DFT results

Within r2SCAN+rVV10, Nb2WMoS8 [Cm] ([001] axis strained uniaxially by -4.5%) (remark: doubtful) is found to have an average DOS within approximately ±0.4 eV of the Fermi level of 0.425 states/eV per atom.
Within r2SCAN, Nb3MoSe8 [Pmm2] (+1.5% biaxial strain parallel to (010)) (remark: doubtful: the k-mesh, or the interpolation on it, may be too coarse) is found to have an average DOS within approximately ±0.4 eV of the Fermi level of 0.600 states/eV per atom.
V2Al5 [P4/mbm] (biaxially strained by +1% in the (001) plane, cell otherwise fixed) was studied in LAK, where its average DOS within approximately ±0.4 eV of the Fermi level equals 0.520 states/eV per atom.
Within PBE+D3(BJ), W2MoVS8 [Pmm2] (+0.75% biaxial strain parallel to (010)) is found to have an average DOS within approximately ±0.4 eV of the Fermi level of 0.235 states/eV per atom, an E_strain of 1.560 meV per atom and an average in-plane normal stress (+ tensile, − compressive) of 2.040 GPa.
Within PBEsol, Li8WO6 [R-3] (+1.5% biaxial strain in the (0001) plane) (remark: doubtful) is found to have an average DOS within approximately ±0.4 eV of the Fermi level of 0.455 states/eV per atom.
ScRu2 [P63/mmc] was studied in AM05, where its average DOS within approximately ±0.4 eV of the Fermi level equals 1.028 states/eV per atom.
YRu4Al8 [I4/mmm] (on the lattice of YFe4Al8) was studied in PBE, where its average DOS within approximately ±0.4 eV of the Fermi level equals 0.651 states/eV per atom.
Within LAK, Ti2ZrN3 [P2/m] is found to have an average DOS within approximately ±0.4 eV of the Fermi level of 0.409 states/eV per atom.
Within PBE+D3(BJ), Ag9InSnSb [P4mm] is found to have an average DOS within approximately ±0.4 eV of the Fermi level of 0.310 states/eV per atom.
InLiO [P4/mmm] was studied in PBE, where its average DOS within approximately ±0.4 eV of the Fermi level equals 0.183 states/eV per atom.
Ag2CuO3 [C2/c] was studied in LDA, where its average DOS within approximately ±0.4 eV of the Fermi level equals 0.494 states/eV per atom.
Within PBE, Ca2Au3Sb3O8 [R32] is found to have an average DOS within approximately ±0.4 eV of the Fermi level of 0.359 states/eV per atom.
Within LDA, face-centered cubic cobalt (spin-restricted) is found to have an average DOS within approximately ±0.4 eV of the Fermi level of 2.171 states/eV per atom.
Pt2RhCu9 [P4/mmm] was studied in optB86b-vdW, where its average DOS within approximately ±0.4 eV of the Fermi level equals 0.538 states/eV per atom.
Within rev-vdW-DF2, TaNbW2Te8 [P-6m2] is found to have an average DOS within approximately ±0.4 eV of the Fermi level of 0.453 states/eV per atom.
NbRuN2 [P-6] (under 6 GPa) was studied in vdW-DF, where its average DOS within approximately ±0.4 eV of the Fermi level equals 0.608 states/eV per atom.
Cu2ZnSnSe4 (CZTSe) [Amm2] was studied in PBE, where its average DOS within approximately ±0.4 eV of the Fermi level equals 0.275 states/eV per atom and its configurational energy (I-42m ordering taken as zero) equals 27.52 meV per atom.
Within PBE, Pb3Si3P8 [P-6] (on the lattice of Ge3Si3P8) is found to have an average DOS within approximately ±0.4 eV of the Fermi level of 0.428 states/eV per atom.
Within PBE, HfNbAlC [P-3m1] is found to have an average DOS within approximately ±0.4 eV of the Fermi level of 0.355 states/eV per atom.
Ti6CN5 [P2/m] (under +1.12% shear between [010] and [100]) was studied in LDA, where its average DOS within approximately ±0.4 eV of the Fermi level equals 0.375 states/eV per atom.
Within PBE, rock-salt HgO [Fm-3m] (remark: doubtful) is found to have an average DOS within approximately ±0.4 eV of the Fermi level of 0.193 states/eV per atom.
Within optB88-vdW, RhCo6Ni5 [P3m1] is found to have an average DOS within approximately ±0.4 eV of the Fermi level of 1.233 states/eV per atom, a spin polarisation near the Fermi level of -55.24 % and a max. atomic spin moment m_s of 1.652 μB.
Pt3In2 [P63/mmc] ([0001] axis strained uniaxially by -0.75%) was studied in LAK (remark: doubtful), where its average DOS within approximately ±0.4 eV of the Fermi level equals 0.223 states/eV per atom.
Experimentally, FeTe (P4/nmm) has an ordered moment of 2 μB (for Fe, approximate, slightly off-stoichiometric). FeTe [Cmme] was studied in LDA, where its average DOS within approximately ±0.4 eV of the Fermi level equals 0.871 states/eV per atom and its max. atomic spin moment m_s equals 1.643 μB.